[MACE-MPA-0 (machine-learned potential)] BaNb2O6 (barium metaniobate) (P4/mmm, No. 123): lowest zone-center optical phonon frequency (negative if imaginary) = -186.2 cm⁻¹
[HSE12+SOC] TiNbSi2 (Immm, No. 71): calculated E_gap = 0.0 eV